DFT results

[r2SCAN on r2SCAN+rVV10 geometries] free-standing (011) slab of polar orthorhombic (Pca21) ZrO2 with 8 cation layers, polar axis along c, 1 HCl adsorbed on each surface per 38 Å² cell (remark: not checked against measurements; includes the effect of the field from its faces' net charge; it may have no barrier to the lower form; rough, as the bare film leaves this phase; only metastable): binding energy per adsorbed HCl relative to the pristine film (negative for favorable binding) = -1.330 eV
[LDA on r2SCAN+rVV10 geometries] a free-standing (101) film of 6 cation layers cut from polar orthorhombic (Pmn21) HfO2, indexed on a 3.4 × 5.1 × 3.8 Å cell, 1×2 cell, with 1 × (O²⁻ added on the positive face and O²⁻ taken off on the negative face) per 52 Å² cell (remark: not checked against measurements; includes the effect of the field from its faces' net charge; it may have no barrier to the lower form; rough, as the bare film leaves this phase; only metastable): energy of the modified slab minus that of the bare slab, per pair of charges added to the faces = 3.240 eV
[r2SCAN+rVV10] free-standing (101) slab of polar orthorhombic (Pca21) Hf0.5Zr0.5O2 with 8 cation layers, polar axis c, Hf and Zr in alternate planes, in-plane lattice relaxed, with areas as cut, with 1 × (OH⁻ added on the positive face and H⁺ added on the negative face) per 37 Å² cell (remark: not checked against measurements; rough, as the bare film leaves this phase): total-energy change per pair of compensating surface charges, relative to the bare film, with H2O consumed (negative if favored) = -0.416 eV